Simulation summary

N12-SX run on Ba1 Bi2 O6 in P-31m, trigonal finished: calculated energy gap = 2.98 eV [expt.: optical gap = 2.6 eV (diffuse reflectance)]
DFT (PBEsol) run on Mo2 Nb1 Ta1 in Cmm2, orthorhombic, (010) face, 4.6-Å-thick slab finished: surface energy σ = 2.80 J/m²
hybrid DFT (HSE06) run on Hf1 N8 Zr7 in C2/m, monoclinic, substitutional carbon on the nitrogen site (site 4 of 4), on 1 of 24 sublattice sites finished: density of states within about 0.4 eV of the Fermi energy = 0.275 states/eV per atom
r²SCANh run on Al1 Ba3 In1 O6 in Cmcm, orthorhombic (remark: doubtful: it includes the strain energy of another functional's geometry) finished: ΔH_mix relative to Ba3In2O6 (I4/mmm) and Ba3Al2O6 (I4/mmm) = -15.47 meV atom⁻¹